Computed values

| Formula | Case | Theory | Remark | Ir 4f7/2 BE (vs. EF, one-point calibration to experiment) [eV] | Ir 4f7/2 relative binding energy (substrate line set to zero) [eV] | Ir 4f7/2 BE shift from the substrate line (initial-state part only) [eV] | Relaxation contribution to the Ir 4f7/2 chemical shift with respect to the substrate peak [eV] |
|---|---|---|---|---|---|---|---|
| clean Ir(111) | surface Ir atom (bonded to 9 Ir, and to Cl and Mo of the adsorbate; 0.1 Å above the adsorbate-free surface's top heavy atom) beside the adsorbed product of the step MoO2Cl2 → MoOCl2* + O*, coverage 0.98 per nm² | r²SCAN ΔSCF on r²SCAN+rVV10 geometries | its lab check passed, but had no case like this; the product may have lower forms | 60.58 | -0.23 | -0.22 | -0.01 |